crystal & case & functional & remark & O 1s XPS binding energy shift (initial-state approximation) referenced to the mean of all O sites in the defect-free film [eV] & ΔEB(O 1s, initial state) with respect to the same site in the defect-free cell [eV] \\
\hline
a-InGaZnO4 at a low density of 4.75 g/cm³ & O atom (bonded to 2 In and 1 Ga; 3.21 Å from the defect) at interstitial H (charge +1; as a hydroxyl; nearest metals Ga at 2.5 Å, In at 2.8 Å, In at 2.9 Å, In at 3.0 Å and In at 3.0 Å) & r2SCAN & not checked against measurements; a learned potential made the glass; includes a lasting rearrangement of the glass; without the cell's charged background, about 0.2 eV higher per unit of positive charge; with the core hole its sign may differ & -0.55 & 0.10 \\